With DFT (PBE), we obtain for BrH<sub>3</sub>Mn<sub>2</sub>O<sub>3</sub> [P1] a volume per atom of 15.1 Å^3/atom. Calculations on Cs3LiAu4 [Pmmn] with hybrid DFT (HSE06) yield a calculated minimum direct band gap of 1.15 eV.